Computed values

An inhibitor layer of (3-aminopropyl)triethoxysilane (bound by APTES + H* → SiC7H18NO2* + C2H6O) on amorphous HfO2 with 6.7 OH per nm² (1.19 nm² cell, 0.8 molecules per nm²) was studied in r2SCAN+rVV10 (remark: one patch of a glass that a learned potential made), where its highest occupied Kohn-Sham eigenvalue of the slab, measured from the vacuum level equals -5.32 eV and its lowest unoccupied level of the slab relative to vacuum equals -0.94 eV.